| compound | system | theory | remark | barrier height measured from the adsorbed state [eV] |
|---|---|---|---|---|
| amorphous Si3N4 with 4.3 NH2 and 4.3 NH per 100 Å² of surface | reaction N-H* + Ru(EtCp)2 → N-Ru(EtCp)* + EtCpH (Ru(EtCp)2 = bis(ethylcyclopentadienyl)ruthenium) at a full inhibitor layer of 2,2,6,6-tetramethyl-3,5-heptanedione (enol) (bound by Hthd + NH2* → C11H19O2* + NH3; 1.7 per nm²), less one molecule per cell,, in-plane cell area 1.16 nm² | rev-vdW-DF2//r2SCAN+rVV10 | not checked against measurements; crowded by its periodic images; its edge-sharing tetrahedra may be unusually reactive; one patch of a glass that a learned potential made; the reference layer relaxed to a lower form; the slab has a lower form | 2.49 |